Simulation summary

Formula  System  Method  Remark  ¹⁷O C_Q [MHz]  Electric field gradient asymmetry parameter
InGaZnO4 (amorphous)  O atom (bonded to 3 In and 1 Zn at 1.91 to 2.29 Å), defect-free, quenched sample 6  DFT (r2SCAN)  such values missed their lab check; a learned potential made the glass  -1.97  0.28